compound  symmetry  system  method  remark  result
amorphous ternary oxide containing gallium and zinc in a mole ratio of 1 to 5  -  O atom (bonded to 1 Ga and 3 Zn; 3.49 Å from the defect) at an O vacancy (charge 0; the missing O was bonded to 1 Ga and 2 Zn; nearest metals Zn at 1.6 Å, Zn at 1.6 Å, Ga at 2.4 Å, Zn at 2.7 Å and Zn at 2.8 Å)  LAK on r2SCAN geometries  such values missed their lab check; a learned potential made the glass; the sign means little, as η is near 1  quadrupole coupling C_Q of ¹⁷O 3.13 MHz
substitution step from [Ta(C2H3O2)(OH)5]⁻ to [TaO(C2H3O2)2(OH)2(H2O)]⁻ in water (C2H4O2 consumed, H2O released)  -  ligand, in any protonation state: acetate  ωB97M-V/SMD//B3LYP-D4 with 12 explicit outer waters  not checked against measurements, and ωB97M-V/SMD's mean absolute error on binding constants is 2.5 log units  log10 of the equilibrium constant at 25 °C 1.3; standard Gibbs energy of reaction at 25 °C -7.7 kJ/mol
α-aluminum oxide  -  defect pair of a La atom occupying an Al lattice site and interstitial H, most stable geometry for each charge state  DD-r2SCAN  not checked against measurements  lowest principal value of the elastic dipole (positive if it expands the crystal) (charge -1, Fermi level at the valence band top) 14.9 eV; middle principal value of the elastic dipole (positive if it expands the crystal) (charge -1, Fermi level at the valence band top) 47.6 eV; highest principal value of the elastic dipole (positive if it expands the crystal) (charge -1, Fermi level at the valence band top) 61.9 eV
(10-10) face of AlN with one F adsorbed on each topmost Al site and one H on each topmost N site  -  etch step *Al + *NH2 + HF(g) → *Al-F + NH3(g) (HF turning NH2 into NH3; once the site has reacted with 1 HF), in-plane cell area of 0.93 nm²  HSE06-D3(BJ)//r2SCAN+rVV10  -  computed gap of the thin slab with its surface states (before the step) 5.97 eV; highest occupied level of the slab (before the step, relative to vacuum) -8.88 eV; lowest unoccupied level of the slab (before the step, relative to vacuum) -2.91 eV; computed gap of the thin slab with its surface states (after the step, with any gaseous product gone) 6.04 eV; highest occupied level of the slab (after the step, with any gaseous product gone, relative to vacuum) -9.68 eV; lowest unoccupied level of the slab (after the step, with any gaseous product gone, relative to vacuum) -3.65 eV
4H-silicon carbide  -  defect pair of a Ga atom occupying a Si lattice site and interstitial O, most stable geometry for each charge state  HSE06  not checked against measurements  transition level above the valence band top at a hydrostatic volume change of -1.5% (+1/0) 0.522 eV; transition level above the valence band top at a hydrostatic volume change of +1.5% (+1/0) 0.507 eV; transition level above the valence band top at -2% biaxial strain in the (001) plane (+1/0) 0.426 eV; transition level above the valence band top at +2% biaxial strain in the (001) plane (+1/0) 0.356 eV; transition level above the valence band top at -1% strain under uniaxial stress along [100] in the most favourable orientation (+1/0) 0.435 eV; transition level above the valence band top at +1% strain under uniaxial stress along [100] in the most favourable orientation (+1/0) 0.459 eV
third transition state in the aqueous cleavage of the Si-Si bond of Si(OH)3-SiH2PH2 (a cluster model of phosphorus-doped silicon) by HF2⁻  -  3 further explicit waters, etchant at 1 mol/L, associative path; at this point: H transfer  ωB97M-V/SMD//B3LYP-D4  -  intrinsic atomic orbital charge on the central Si 1.96 e; intrinsic atomic orbital charge on the leaving Si 0.01 e
isolated Sn adatom on Cu(111) at an A step (square microfacet)  -  -  RPBE  the same calculation in r2SCAN+rVV10 missed its lab check on metal adatoms  adsorption energy at the step's foot, from the free atom (negative if bound) -3.565 eV
RuSi (ruthenium monosilicide)  Pm-3m, No. 221  Ca diffusing by the vacancy mechanism, occupying the Ru lattice site, associated with a missing Ru atom  PBEsol on r2SCAN geometries  not checked against measurements; an upper bound; activation energies built on it missed their lab check  migration barrier (in all three dimensions) 3.58 eV; top of the highest hop in which the guest moves (above the lowest guest-vacancy pair) 1.75 eV